{"formula": "Zn segregated at the Σ3 (112)[11̄0] symmetric tilt grain boundary in fcc Rh", "case": "area per solute atom of 0.71 nm²", "xc": "DFT-PBEsol", "remark": "the same calculation in r2SCAN missed its lab check", "solute segregation energy to the lowest-energy site from a substitutional site in bulk Rh (negative if bound) [eV]": -0.14}